Crystal  Space group  Functional  Result
Br₄FeTl  Pnna, orthorhombic  r2SCAN+U+rVV10 shifted to the HSE06 gap  RI at 589 nm (along a) 2.30; refractive index nb at 589 nm 2.21; refractive index at 589 nm for light polarized along c 2.20
C₆H₁₈F₄GeP₂  P2₁/c, monoclinic  r2SCAN+rVV10 shifted to the HSE06 gap  refractive index at 589 nm in a direction 8° from the a axis 1.62; n (λ = 589 nm, E nearly ⊥ ab) 1.63; refractive index nb at 589 nm 1.63
BLiNa₂O₃  C2, monoclinic  r2SCAN shifted to the HSE06 gap  refractive index at 589 nm at 41° to the c axis 1.52; refractive index nb at 589 nm 1.57; refractive index at 589 nm in a direction 30° from the a axis 1.57
K₂LiO₄Pa  P2/m, monoclinic  r2SCAN shifted to the HSE06 gap  refractive index at 589 nm in a direction 51° from the a axis 1.72; refractive index nb at 589 nm 1.82; refractive index at 589 nm at 35° to the c axis 1.85